{"formula": "GaN(10-10) surface carrying 2.0 adsorbed fluorine atoms per nm², with no adsorbates beforehand", "case": "reaction HF(g) → F(surface) + 1/2 H2(g), 0.99 nm² surface cell", "xc": "rev-vdW-DF2//r2SCAN+rVV10", "remark": "not checked against measurements", "mean reaction energy (from zero up to this coverage) [eV]": -0.08}
{"formula": "ZrN(100) surface carrying 19.1 adsorbed hydrogen atoms per nm², with no adsorbates beforehand", "case": "reaction 1/2 H2(g) → H(surface), 0.84 nm² surface cell", "xc": "rev-vdW-DF2//r2SCAN+rVV10", "remark": "not checked against measurements; a rebuilt layer, which a real surface needn't reach", "mean reaction energy (from zero up to this coverage) [eV]": -0.02, "mean reaction energy (from 14.3 per nm² up to this coverage) [eV]": 0.03}
{"formula": "La2Hf2O7 with an amorphous structure", "case": "reaction La-O + H2O → La-OH + H-O of one molecule with one La-O bond, for one 2.5 Å La–O bond giving a low product, where the attacked La has 7 O nearest neighbours and the leaving O has 2 Hf and 1 La at 105° and 108° to the bond", "xc": "r2SCAN+rVV10", "remark": "a learned potential made the glass; other bonds change too; the attacked bond doesn't fully break; the energy may include a settling of the glass", "zero-point correction to the transition-state energy (relative to the free gas and the empty glass) [eV]": 0.00, "zero-point correction to the reaction energy (from the free gas and the empty glass) [eV]": 0.11}
{"formula": "α-In2Se3-prototype monolayer AlInSSe2 (top to bottom Se-In-S-Al-Se)", "case": "polar form = fourfold metal below, reversed form = fourfold metal above, evaluated at the polar form's lattice", "xc": "HSE06 on r2SCAN+rVV10 geometries", "remark": "not checked against measurements", "valence band maximum relative to the vacuum above (at K) [eV]": -5.694, "conduction band minimum relative to the vacuum above (at Γ) [eV]": -3.382}
{"formula": "bimolecular gas-phase abstraction step CF3 + Si(CH3)4 → CHF3 + Si(CH2)(CH3)3", "xc": "transition-state theory with Eckart tunneling on PBE0-D3(BJ)//ωB97X-D3(BJ)", "log10 of the rate constant in cm³ molecule⁻¹ s⁻¹ (100 °C, high-pressure limit)": -16.0, "log10 of the rate constant in cm³ molecule⁻¹ s⁻¹ (200 °C, high-pressure limit)": -15.5, "log10 of the rate constant in cm³ molecule⁻¹ s⁻¹ (300 °C, high-pressure limit)": -15.1, "log10 of the rate constant in cm³ molecule⁻¹ s⁻¹ (400 °C, high-pressure limit)": -14.8}
{"formula": "cubic SrF2", "sg": "Fm-3m", "case": "C1 (fluorite) structure, fully relaxed tensile deformation in the [110] direction", "xc": "DFT-r2SCAN", "transverse strain (along [001], at 1% tensile strain) [%]": -0.2, "transverse strain (along [001], at 2.5% tensile strain) [%]": -0.5, "transverse strain (along [001], at 5% tensile strain) [%]": -1.0, "transverse strain (along [001], at 7.5% tensile strain) [%]": -1.4, "transverse strain (along [001], at 10% tensile strain) [%]": -1.7, "transverse strain (along [001], at 12.5% tensile strain) [%]": -1.9}
{"formula": "elementary step SiH2Cl2* → SiHCl2* + H* on the Si termination of NiSi2(111) at 15.6 nm⁻² Ni precoverage", "case": "surface cell area 1.15 nm²", "xc": "optB88-vdW//rev-vdW-DF2", "remark": "the same calculation in rev-vdW-DF2 missed its lab check on clean surfaces' barriers; an adsorbed state may be short-lived; it may split as it lands; the top lies below the separated reactants or products", "activation barrier from the adsorbed reactant [eV]": 0.07}
{"formula": "OH⁻ attack on the Si-C bond of SiF3-CH=CH2 in water, a cluster model of pristine or plasma-treated low-k dielectric", "case": "3 added explicit waters, c(etchant) = 1 mol/L, along the associative path", "xc": "ωB97M-V/SMD//B3LYP-D4", "remark": "this method missed its lab check", "Gibbs energy barrier at 25 °C (largest rise from the reactants or any minimum reached first) [kJ/mol]": 130.0, "log10 of the Eyring rate per bond in s⁻¹ (25 °C, 1 mol/L of etchant)": -10.0, "log10 of the second-order Eyring rate constant per bond in L mol⁻¹ s⁻¹ (25 °C, dilute limit)": 0.8}
{"formula": "interstitial H near the interface of Al2O3 on Si(001)", "case": "7.9 Å into the Si from interface 2, the lower (001) face of Si against Al2O3, bonded to 2 Si at charge +1, bonded to 1 Si at charge -1", "xc": "TASK", "remark": "one site in one model; its depth differs with its charge; the same calculation in HSE06 missed its lab check", "transition level above valence band of Si (+1/-1) [eV]": 0.61}
{"formula": "hexagonal La2O3", "sg": "P-3m1", "case": "Ge on La's site next to N on O's site, charge +1, spin 1/2, on the O site with 4 La at a mean 2.39 Å, about C1 symmetry", "xc": "DD-PBE0 on HSE06 geometries", "remark": "this charge is never the stable one", "net spin on all the Ge atoms [electrons]": 0.00, "net spin on all the La atoms [electrons]": 0.01, "net spin on all the N atoms [electrons]": 0.82, "net spin on all the O atoms [electrons]": 0.16}
{"formula": "pristine Ir(111)", "case": "ordered monolayer of the phosphonic acid C18H39O3P (R-PO(OH)2 → RPO3* + H2, R = octadecyl), 4.49 × 10¹⁴ molecules/cm², 2 per cell", "xc": "rev-vdW-DF2", "remark": "this kind of calculation missed its lab check; such tilts were far too large", "mean tilt of the tails from the surface normal [degrees]": 40.5}
{"formula": "HfZrO4", "sg": "Pc", "case": "Ga_Hf–W_Hf pair, polar orthorhombic phase, Hf and Zr in alternate (001) planes, charge -2, spin 3/2, about C1 symmetry, nucleus: W with 6 O at 2.05 to 2.20 Å, part of the defect and with the most spin", "xc": "DFT-HSE06", "remark": "transition-metal guests' couplings missed their lab check; much of the isotropic part may be the PAW potential's error; the PAW potential made test molecules' isotropic parts too large; the orbital term is left out, and may be large; the isotropic part lacks core polarization; in a test radical the isotropic part was over 25% off the all-electron value", "principal ¹⁸³W hyperfine value (smallest in size) [MHz]": -138, "principal ¹⁸³W hyperfine value (middle in size) [MHz]": -144, "principal ¹⁸³W hyperfine value (largest in size) [MHz]": -150}
{"formula": "zinc substituting for aluminum near the interface of amorphous Al2O3 on amorphous InGa3Zn2O8", "case": "at a depth of 2.0 Å in amorphous Al2O3 from interface 2, 4-fold coordinated by O", "xc": "DFT-HSE06", "remark": "one site in one model", "net spin moment (charge state 0) [μB]": 1, "length of the Zn atom's shortest bond, to O (charge state 0) [Å]": 1.883, "intrinsic atomic orbital (IAO) charge of the Zn atom (charge state 0) [e]": 1.56, "largest Hirshfeld spin of one atom, on O (charge state 0) [μB]": 0.69}
{"formula": "fluorinated wurtzite ZnO(10-10), with 11.9 F per nm²", "case": "ligand transfer F* + Zn(C2H5)2 → C2H5* + ZnF(C2H5), which hands C2H5 to a top Zn atom (originally bonded to 4 F and 1 O), 1.34 nm² cell", "xc": "rev-vdW-DF2//r2SCAN+rVV10", "remark": "not checked against measurements; other bonds change too; the surface is metastable, as it has a lower form", "reaction energy (from the most strongly bound state found to the separated products) [eV]": 1.25}
{"formula": "zinc-blende GaP", "sg": "F-43m", "case": "Mg on Ga's site next to a vacancy of P, charge -3, spin 1/2, about Cs symmetry, nucleus: Ga with 4 P at 2.35 to 2.38 Å, 4.17 Å from the atom with the most spin, mean of 2 alike", "xc": "DFT-HSE06", "remark": "the isotropic part lacks core polarization", "isotropic ⁶⁹Ga hyperfine coupling a [MHz]": 130, "axial ⁶⁹Ga hyperfine coupling b (A∥ = a + 2b) [MHz]": 6.43}
{"formula": "4H-SiC", "sg": "P63mc", "case": "Mg on Si's site next to a vacancy of C, 4H polytype, charge 0, Cs symmetry", "xc": "DFT-r2SCAN", "mean distance from Mg to 3 C neighbours (for the defect's Mg) [Å]": 2.086, "net spin moment [μB]": 0}
{"formula": "sublimation 1/2 In2(NHtBu)2(NMe2)4(s) → InC8H22N3(g)", "case": "molecular crystal, space group P21/c, Z = 2 in the primitive cell, hypothetical structure based on the Al analogue", "xc": "PBE0-D4//rev-vdW-DF2", "remark": "the same calculation in rev-vdW-DF2 missed its lab check on differences between like compounds; the real compound may be bridged, and far less volatile", "static sublimation energy (no vibrations) [kJ/mol]": 173.1, "sublimation enthalpy at 298 K (estimated as the static energy minus 2RT) [kJ/mol]": 168.2}
{"formula": "reaction MoHCp(CO)3* → MoH(CO)3* + (Cp)* on Mo(110) precovered with 1.7 (Cp) per nm²", "case": "surface cell area 1.75 nm²", "xc": "optB88-vdW//rev-vdW-DF2", "remark": "the same calculation in rev-vdW-DF2 missed its lab check on clean surfaces' barriers; only an estimate, as no saddle converged; the clean surface's value is doubtful", "energy of the transition state less that on the clean surface, both relative to the gas [eV]": 0.20}
{"formula": "reaction Ru(CH3CH(CH2)CH3)F4* → Ru(CH3C(CH2)CH3)F4* + H* on Al/Ru-terminated RuAl(110)", "xc": "harmonic transition-state theory on r2SCAN+rVV10//rev-vdW-DF2", "remark": "the same calculation in rev-vdW-DF2 missed its lab check on barriers; the slab's lower magnetic state isn't used", "log10 of the forward rate constant in s⁻¹ (200 °C)": 5.1, "log10 of the forward rate constant in s⁻¹ (300 °C)": 6.4, "log10 of the forward rate constant in s⁻¹ (400 °C)": 7.3, "log10 of the backward rate constant in s⁻¹ (300 °C, per site at unit coverages)": -1.1}
{"formula": "reaction AlH3(N(CH3)3)* → AlH2(N(CH3)3)* + H* on Al-terminated γ-TiAl(110) precovered with 3.7 N(CH3)2 per nm²", "case": "surface cell area 1.37 nm²", "xc": "optB88-vdW//rev-vdW-DF2", "remark": "the same calculation in rev-vdW-DF2 missed its lab check on clean surfaces' barriers; the layer rearranges into a higher form than its reference, and a lower one may exist", "energy of the transition state relative to the gas-phase reactant [eV]": -1.27, "energy of the transition state less that on the clean surface, both relative to the gas [eV]": 0.28}
{"formula": "O vacancy near the interface of amorphous HfO2 on monolayer MoS2", "case": "1.6 Å into the amorphous HfO2 from interface 2, total charge 0, reaction: the O vacancy + H2 → 2 H on its cations", "xc": "r2SCAN+rVV10 + transition-state theory with a kT/h prefactor", "remark": "one path at one site in one model; a lower spin state wasn't relaxed; not checked against measurements", "log10 of the zero-point-corrected reverse rate per second (at 125 °C)": 5.9, "log10 of the zero-point-corrected reverse rate per second (at 400 °C)": 9.0}
{"formula": "the reaction N2H4* → NH2NH* + H* on Ru(0001) precovered with 3.1 Me-amd per nm²", "case": "1.59 nm² cell, Me-amd: N,N'-dimethylacetamidinate", "xc": "optB88-vdW//rev-vdW-DF2", "remark": "not checked against measurements", "reaction energy (each species adsorbed separately) [eV]": -0.75}
{"formula": "dissociation of adsorbed SiH3CH3 into SiH2CH3* and H* on Si-terminated NbSi2(10-12) bearing 7.8 CH3 per nm²", "case": "surface cell area 1.53 nm²", "xc": "RPBE//rev-vdW-DF2", "remark": "the surface itself rearranges; the barrier may be far too high, as the path may not begin at the reactant's lowest pose; the layer rearranges into a higher form than its reference, and a lower one may exist; may include a further rebuilding of the surface; the reactant is unbound in this method, so this means little", "activation barrier from the adsorbed reactant [eV]": 1.16}
{"formula": "cubic MgZn7Se8", "sg": "F-43m", "case": "H_i defect, chemically ordered alloy", "xc": "DD-RSH-CAM", "remark": "a lower state may be missing; this method missed its lab check", "highest stable charge [e]": 1, "lowest stable charge [e]": -1}